Computed values

Task: estimate the HISS+SOC result for the (100) face of MgIrZn2 (space group I4/mmm) (slab thickness = 3.8 Å).
Answer: calculated electronic band gap 0.0 eV